crystal, case, functional, remark, result
hydroxylated m-ZrO2(-111) with 4.5 bridging OH/nm², "reaction O-H* + MoCl5 → O-MoCl4* + HCl at a full inhibitor layer of butanethiol (bound by BuSH + OH* → C4H9S* + H2O; 3.0 per nm²), 1.33 nm² periodic slab model", HSE06-D3(BJ)//r2SCAN+rVV10, not checked against measurements, reaction energy between isolated reactants and isolated products -1.35 eV
borophosphosilicate glass (BPSG) with 3 B and 2 P atoms per 14 Si atoms (Si28B6P4O75 cell), "reaction B-O + NH3 → B-NH2 + H-O of one molecule with one B-O bond, attack on B in one BO3 unit, breaking a representative 1.35 Å bond to the O that bridges 1 B and 1 Si at 149°", PBE0-D3(BJ) on r2SCAN+rVV10 geometries, the same calculation in r2SCAN+rVV10 missed its lab check on reaction energies; the glass is a bond-switching model, reaction energy relative to the gas-phase molecule and the pristine glass (negative = exothermic) 0.17 eV